When diethylzinc adsorbed on a full inhibitor layer of butanethiol (bound by BuSH → C4H9S* + ½ H2; 5.6 per nm²) on bare TiN(100) surface (surface cell area 1.78 nm², p = 10 Pa) is calculated with transition-state theory on r2SCAN+rVV10 (remark: not checked against measurements; its electronic state is in doubt; the reference layer relaxed to a lower form; with estimated vibrations), the log10 of the equilibrium fractional coverage by the intact molecule, ignoring reactions (250 °C) is -9.7.